First-principles data

With PBEsol, we obtain for BaGa2B2O7 (space group Cmcm) a calculated VBM–CBM gap of 4.10 eV.

Calculations on LiHg2GaTe4 (space group No. 82) with PBEsol yield an elastic stiffness coefficient c33 of 46.76 GPa, an elastic stiffness coefficient c44 of 16.34 GPa, an isotropic Poisson ratio (VRH) of 0.332, a longitudinal wave speed cL in a polycrystal of 2.847 km/s, a transverse wave speed cT in a polycrystalline solid of 1.429 km/s and a Debye temperature from elastic constants of 150.9 K.

Calculations on In3CuO (space group P4/mbm) (on the lattice of Sc3CuO) with PBEsol yield a power reflection coefficient at 589 nm of 65.27 %, a RI at 589 nm of 2.522, a 589 nm extinction coefficient of 4.079, a RI at 193 nm of 0.909 and a 193 nm extinction coefficient of 1.775.

With r2SCAN, we obtain for Rb3MnO4 (space group No. 121) a maximum site-projected spin moment of 1.699 Bohr magnetons.

Calculations on ZnGd3O (space group R-3m) with SevenNet-0 (machine-learned potential) yield a Debye temperature from elastic constants of 251.3 K.

Calculations on RbLiCuAs (space group No. 11) with TASK yield an electron band mass of 0.35 m0.

With PBEsol, we obtain for VFe2Ni3 (space group No. 123) (+1.6% biaxial strain in the (001) plane) a magnetization M of 1.06 μ_B/atom.

With PBEsol, we obtain for TiWSi4 (space group No. 129) a D(E) averaged from about 0.4 eV below to about 0.4 eV above EF of 0.388 states/eV per atom.